## amorphous indium gallium oxide with an atomic In:Ga ratio of 1:1, O atom (neighbours Ga at 1.84 Å (which has 4 O), In at 2.02 Å (4 O), In at 2.25 Å (5 O)), defect-free quenched configuration #4, spectral broadening 1 eV, measured ZnO peak used as the energy calibration standard
LAK with a full core hole on r²SCAN geometries results
remark: such values missed their lab check; a learned potential made the glass
onset energy of the oxygen K-edge NEXAFS spectrum at the 0.25 Mb level: 531.31 eV
centroid energy of the O K-edge absorption spectrum between 528 and 548 eV: 538.61 eV
position of the 1st of 4 absorption peaks at the O K edge: 532.6 eV
energy of the 2nd of 4 maxima in the oxygen K-edge X-ray absorption spectrum: 535.9 eV
energy of the 3rd of 4 peaks in the O K-edge XAS spectrum: 540.7 eV
O K-edge XANES peak energy (peak 4 of 4): 547.2 eV

## amorphous indium gallium zinc oxide with an atomic ratio of In:Ga:Zn = 1:3:6, O atom (of a hydroxyl; neighbours Zn at 2.04 Å (which has 5 O), Zn at 2.09 Å (4 O), In at 2.15 Å (6 O); H at 1.028 Å; 1.03 Å from the defect) at interstitial H (charge +1; as a hydroxyl; nearest metals Zn at 2.5 Å, Zn at 2.7 Å, In at 2.7 Å, Zn at 2.7 Å and Ga at 2.8 Å), 1 eV smearing, energy calibration from the experimental ZnO peak position
r²SCAN with half a core hole results
remark: such values missed their lab check; a learned potential made the glass; includes a lasting rearrangement of the glass
onset energy of the oxygen K-edge NEXAFS spectrum at the 0.25 Mb level: 532.99 eV
centroid energy of the O K-edge absorption spectrum between 528 and 548 eV: 540.35 eV
position of the 1st of 2 absorption peaks at the O K edge: 540.1 eV
energy of the 2nd of 2 maxima in the oxygen K-edge X-ray absorption spectrum: 541.8 eV

## amorphous indium gallium zinc oxide with an atomic ratio of In:Ga:Zn = 5:1:3, O atom (neighbours Ga at 1.84 Å (which has 5 O), In at 2.10 Å (5 O), In at 2.11 Å (5 O)), defect-free quenched configuration #4, spectral broadening 1 eV, measured ZnO peak used as the energy calibration standard
r²SCAN with a full core hole results
remark: such values missed their lab check; a learned potential made the glass
onset energy of the oxygen K-edge NEXAFS spectrum at the 0.25 Mb level: 531.90 eV
centroid energy of the O K-edge absorption spectrum between 528 and 548 eV: 538.45 eV
position of the 1st of 3 absorption peaks at the O K edge: 534.9 eV
energy of the 2nd of 3 maxima in the oxygen K-edge X-ray absorption spectrum: 536.5 eV
energy of the 3rd of 3 peaks in the O K-edge XAS spectrum: 538.0 eV

## amorphous In-Zn oxide (In:Zn = 1:3), O atom (neighbours Zn at 1.93 Å (which has 4 O), Zn at 1.98 Å (4 O), Zn at 2.05 Å (5 O), In at 2.09 Å (6 O)), defect-free, quenched sample 1, 1 eV broadening, energy scale calibrated to ZnO's measured peak
r²SCAN with half a core hole results
remark: such values missed their lab check; a learned potential made the glass
onset energy of the oxygen K-edge NEXAFS spectrum at the 0.25 Mb level: 531.78 eV
centroid energy of the O K-edge absorption spectrum between 528 and 548 eV: 538.97 eV
position of the 1st of 3 absorption peaks at the O K edge: 534.5 eV
energy of the 2nd of 3 maxima in the oxygen K-edge X-ray absorption spectrum: 537.0 eV
energy of the 3rd of 3 peaks in the O K-edge XAS spectrum: 538.3 eV